{"compound": "DMAC on H-capped Si(110) (one H per top Si)", "system": "molecular adsorption, coverage 0.80 nm⁻²", "method": "RPBE-D3//r2SCAN+rVV10", "remark": "not checked against measurements", "E(adsorbate/surface) − E(surface) − ½E([AlMe2Cl]2) [eV]": 0.12}
{"compound": "atomic C on the stepped Ir(211) surface", "system": "1.4 carbon atoms per square nanometre, energetically most favourable site", "method": "RPBE on rescaled rev-vdW-DF2 geometries", "remark": "the same calculation in rev-vdW-DF2 missed its lab check on pure metals", "reaction energy ΔE for CH4(g) + * → C* + 2 H2(g) (negative if exothermic) [eV]": 1.50}